Formula, Symmetry, Method, Result
triclinic C22H30N12O8Zn, P-1, r2SCAN+rVV10, nearest neighbours (O–H) 0.98 Å; nearest neighbours (C–H) 1.08 Å; nearest neighbours (C–O) 1.22 Å; nearest neighbours (N–N) 1.31 Å; nearest neighbours (C–N) 1.33 Å; nearest neighbours (Zn–N) 2.11 Å
orthorhombic AuSb2P, Pmm2, DFT (r2SCAN), volume 23.0 Å³ per atom